KScSe₂ (112̄0) surface (space group R3m), 17.7-Å-thick slab | DFT (PBEsol) | surface energy 0.5 J/m²
YNi₄ZnSn₂ (112̄0) surface (space group R3̄m), 6.3-Å-thick slab | DFT (PBEsol) | work function 4.4 eV
YRu₂GeSi, (100)-oriented slab, thickness ≈ 8 Å | DFT (PBEsol) | density of states within about 0.2 eV of the Fermi level 0.803 states/eV per atom
Na2ThF6 (space group P321), (10-10) surface, 20.7 Å film | DFT (PBEsol) | surface energy 0.3 J/m²
In₃Al₃As₄Sb₂ (space group Cm), neutral Sb-on-In antisite (next to 3 As and 1 Sb), 36-site supercell | DFT (r2SCAN) | mean outward shift of the defect site's first shell of neighbours 0.118 Å | largest shift of a host atom 0.186 Å
Ta₄SnC₂As (space group P6̄m2), neutral vacant C site, 32-atom simulation cell, with respect to the elemental phases | r2SCAN+SOC | formation energy 1.7 eV
TaRu₃Si₂ (101) surface (space group P4/mmm), 11.1-Å-thick slab | optB88-vdW | calculated band gap 0.0 eV
Rb₂TiF₅ (010) surface (space group Immm), 9.5-Å-thick slab | hybrid DFT (HSE06) | ionization potential 3.6 eV
Sc₂Zr₃C₄ (space group C2/m) | hybrid DFT (HSE06) | density of states within about 0.4 eV of the Fermi level 0.282 states/eV per atom
UMoN₄ (space group P4/mmm) | DFT (r2SCAN) | volume 11 Å³ per atom
InGa₄BP₆ (space group Cm) | MACE-MPA-0 (machine-learned potential) | volume 20 Å³ per atom
2H-TaS₂, Hf substitutional on Ta, 1 in every 8 substituted | DFT-LDA (remark: doubtful: it includes the strain energy of another functional's geometry) | substitution energy -0.5 eV
BeP2 (space group P41212), (001) surface, 4.2 Å film | HSEsol | electron affinity 3.8 eV
InGaSe₃ (space group Cmc2₁) | HSE06+D3(BJ) | calculated band gap 1.8 eV
L12 FePt₃, Sc substitutional on Fe, 1 in every 8 substituted | hybrid DFT (HSE06) (remark: not the ground state; doubtful: it includes the strain energy of another functional's geometry) | substitution energy -3.0 eV
La₆CO₅ (space group C2/m), neutral vacant La site (site 1 of 2), 36-site supercell | hybrid DFT (HSE06) | density of states within about 0.4 eV of the Fermi level 0.269 states/eV per atom